Calculated properties

r2SCAN gives Pt3Mg2O8 (P63mc) an energy of formation of -1.34 eV/atom.

r2SCAN predicts that Al2MgSiN4 (Pc) has an energy of formation of -1.47 eV/atom.

r2SCAN+U predicts that lithium vanadium oxyfluoride (P-3m1) has an energy of formation of -2.71 eV/atom.

r2SCAN+rVV10 gives GaInSe3 (R3m) an energy of formation of -0.67 eV/atom.

HSE06 gives NiLa2H6 (I4/mmm) an energy of formation of -0.60 eV/atom.

r2SCAN gives Bi4Al3In (I-42m) an energy of formation of -0.02 eV/atom.

r2SCAN predicts that V2Zr2C3 (C2/m) has an energy of formation of -0.81 eV/atom.

r2SCAN predicts that InLaN2 (I-42d) has an energy of formation of -0.72 eV/atom.

r2SCAN gives VZrCr2O6 (R3) an energy of formation of -2.73 eV/atom.

r2SCAN gives MgSc3O (Pm-3m) an energy of formation of -1.32 eV/atom.

r2SCAN predicts that NbMo2Ga (P42/mmc) has an energy of formation of -0.22 eV/atom.

Experimentally, InI (Cmcm) has a formation enthalpy of -116 kJ/mol (298 K). r2SCAN+rVV10 gives indium(I) iodide (Cmcm) an energy of formation of -0.52 eV/atom.